Computed values

Task: estimate the DFT (r2SCAN) result for Fe$_{4}$CoBi$_{2}$ (space group #140).
Answer: density 9.61 g/cm³, energy above competing phases 348 meV/atom, cohesive energy 3.72 eV/atom and states at Fermi level 0.72 per eV per atom

Q: What does DFT (r2SCAN) give for Ta$_{2}$OsIr$_{4}$Pd (space group #123)?
A: The density is 19.94 g/cm³, the energy above competing phases is 31 meV/atom, the cohesive energy is 7.66 eV/atom and the states at Fermi level is 0.54 per eV per atom.

Task: estimate the DFT (r2SCAN) result for Ac$_{2}$AlP$_{3}$ (space group #62).
Answer: density 6.19 g/cm³ and cohesive energy 4.89 eV/atom

Q: What does DFT (r2SCAN) give for Cs$_{2}$PdS (space group #194)?
A: The density is 4.75 g/cm³ and the cohesive energy is 2.82 eV/atom.

Q: What does DFT (r2SCAN) give for SrHg$_{3}$Ti$_{4}$O$_{12}$ (space group #204)?
A: The density is 7.76 g/cm³, the energy above competing phases is 40 meV/atom and the cohesive energy is 5.24 eV/atom.

Q: What does r²SCAN+rVV10 give for Be2TeS (space group Pna21)?
A: The density is 4.08 g/cm³, the energy above competing phases is 69 meV/atom and the cohesive energy is 4.12 eV/atom.

Q: What does DFT (r2SCAN) give for Pt2Ga3Al (space group Pn-3m)?
A: The density is 10.00 g/cm³, the energy above competing phases is 7 meV/atom, the cohesive energy is 4.63 eV/atom and the states at Fermi level is 0.37 per eV per atom.

Task: estimate the DFT (r2SCAN) result for Ag$_{7}$AuF$_{4}$ (space group #156).
Answer: density 9.54 g/cm³, energy above competing phases 18 meV/atom, cohesive energy 3.05 eV/atom and states at Fermi level 0.11 per eV per atom

Task: estimate the r²SCAN+U+rVV10 result for MgV$_{2}$F$_{12}$ (space group #159).
Answer: density 3.28 g/cm³ and energy above competing phases -24 meV/atom

Q: What does DFT (r2SCAN) give for PdAu$_{17}$Al$_{36}$ (space group #123)?
A: The density is 7.54 g/cm³, the energy above competing phases is 4 meV/atom, the cohesive energy is 4.04 eV/atom and the states at Fermi level is 0.31 per eV per atom.

Task: estimate the DFT (r2SCAN) result for InV$_{3}$O$_{9}$ (space group #188).
Answer: density 2.77 g/cm³, energy above competing phases 29 meV/atom and cohesive energy 5.59 eV/atom

Task: estimate the r²SCAN+U result for vanadium(V) oxide (space group #14).
Answer: density 3.22 g/cm³ and energy above competing phases 12 meV/atom
Experiment gives V2O5 (Pmmn) a density of 3.357 g/cm³.

Task: estimate the DFT (r2SCAN) result for Cs$_{5}$BaPd$_{9}$Se$_{12}$ (space group #67).
Answer: density 5.76 g/cm³, energy above competing phases 34 meV/atom, cohesive energy 3.59 eV/atom and states at Fermi level 0.19 per eV per atom

Q: What does DFT (r2SCAN) give for K$_{2}$Hf(AsO$_{4}$)$_{2}$ (space group #147)?
A: The density is 3.98 g/cm³, the energy above competing phases is -7 meV/atom and the cohesive energy is 5.01 eV/atom.

Q: What does DFT (r2SCAN) give for In$_{5}$Te (space group #8)?
A: The density is 6.65 g/cm³, the cohesive energy is 2.47 eV/atom and the states at Fermi level is 0.41 per eV per atom.

Q: What does r²SCAN+U give for PdTiCl$_{6}$ (space group #98)?
A: The density is 2.16 g/cm³ and the energy above competing phases is 28 meV/atom.

Task: estimate the r²SCAN+rVV10 result for La37Ga36 (space group Immm).
Answer: density 6.11 g/cm³, energy above competing phases 41 meV/atom, cohesive energy 4.28 eV/atom and states at Fermi level 0.59 per eV per atom

Q: What does DFT (r2SCAN) give for Zr4TlB7 (space group P-6m2)?
A: The density is 7.44 g/cm³, the energy above competing phases is 24 meV/atom, the cohesive energy is 6.60 eV/atom and the states at Fermi level is 0.21 per eV per atom.

Task: estimate the DFT (r2SCAN) result for Li$_{2}$Mg$_{2}$SiTeS$_{4}$ (space group #44).
Answer: density 2.55 g/cm³, energy above competing phases 57 meV/atom and cohesive energy 3.76 eV/atom

Q: What does r²SCAN+rVV10 give for lithium tellurate (space group #91)?
A: The density is 4.57 g/cm³, the energy above competing phases is -42 meV/atom and the cohesive energy is 4.18 eV/atom.
In experiments on it, the density is 4.48 g/cm³ (tetragonal, distorted inverse spinel, measured density).

Task: estimate the r²SCAN+U result for Ti$_{9}$O$_{17}$ (space group #2).
Answer: density 4.23 g/cm³ and energy above competing phases 5 meV/atom

Q: What does r²SCAN+U give for Ge$_{7}$V$_{3}$O$_{20}$ (space group #65)?
A: The density is 5.74 g/cm³ and the energy above competing phases is 4 meV/atom.

Q: What does DFT (r2SCAN) give for Ba$_{3}$PO$_{2}$N$_{2}$H (space group #15)?
A: The density is 5.46 g/cm³, the energy above competing phases is -7 meV/atom and the cohesive energy is 4.81 eV/atom.

Q: What does DFT (r2SCAN) give for Nd$_{7}$Ni$_{6}$In$_{2}$Sn (space group #38)?
A: The density is 7.75 g/cm³, the energy above competing phases is 35 meV/atom and the states at Fermi level is 0.61 per eV per atom.

Q: What does r²SCAN+rVV10 give for CsAg7Cd8 (space group P-31m)?
A: The density is 7.98 g/cm³, the energy above competing phases is 36 meV/atom, the cohesive energy is 2.14 eV/atom and the states at Fermi level is 0.31 per eV per atom.

Q: What does DFT (r2SCAN) give for Mg$_{11}$Zn$_{4}$VSe$_{16}$ (space group #139)?
A: The density is 4.79 g/cm³, the energy above competing phases is 100 meV/atom, the cohesive energy is 3.37 eV/atom and the states at Fermi level is 0.11 per eV per atom.

Task: estimate the DFT (r2SCAN) result for Pt$_{7}$Ge (space group #225).
Answer: density 19.55 g/cm³, energy above competing phases 37 meV/atom, cohesive energy 5.58 eV/atom and states at Fermi level 1.12 per eV per atom

Task: estimate the DFT (r2SCAN) result for Ti$_{2}$VC$_{3}$ (space group #164).
Answer: density 5.22 g/cm³, energy above competing phases 15 meV/atom, cohesive energy 6.99 eV/atom and states at Fermi level 0.35 per eV per atom

Task: estimate the DFT (r2SCAN) result for LuTh$_{2}$SiC (space group #63).
Answer: density 9.97 g/cm³, energy above competing phases 68 meV/atom, cohesive energy 6.21 eV/atom and states at Fermi level 0.78 per eV per atom

Q: What does DFT (r2SCAN) give for Mg$_{5}$Ta$_{4}$O$_{15}$ (space group #1)?
A: The density is 6.89 g/cm³, the energy above competing phases is 49 meV/atom and the cohesive energy is 6.52 eV/atom.

Task: estimate the vdW-DF3-opt2 result for Ga(NH$_{2}$)F$_{2}$ (space group #9).
Answer: density 3.81 g/cm³ and energy above competing phases 25 meV/atom

Task: estimate the r²SCAN+rVV10 result for CdSc$_{7}$In$_{8}$Te$_{16}$ (space group #12).
Answer: density 5.87 g/cm³, energy above competing phases 32 meV/atom, cohesive energy 3.79 eV/atom and states at Fermi level 0.07 per eV per atom